First-principles data

## zincblende SiC, platinum dopant on a carbon site, charge state +1, 1 unpaired electron, free-carrier scattering neglected
PBEsol (partly with r2SCAN force constants) + T-matrix and Boltzmann transport results
remark: the same calculation in r2SCAN missed its lab check on dopants that give free carriers; the defect's scattering is probably a little low; leaves out scattering by the defect's spin or reorientation; from a small supercell, whose images affect the defect strongly; rough, as it relaxed to another structure than r2SCAN's; that move may be an artifact of one k-point; rough, as its distortion may be an artifact of one k-point
lattice contribution to the thermal conductivity at 300 K with 1 × 10¹⁷ defects per cm³: 480 W m-1 K-1
phonon thermal conductivity at 300 K and a defect density of 1 × 10¹⁸ cm⁻³: 458 W m-1 K-1
phonon contribution to the thermal conductivity at 300 K with 1 × 10¹⁹ defects per cm³: 352 W m-1 K-1
k_ph (300 K, defect conc. 1e20 cm⁻³): 143 W m-1 K-1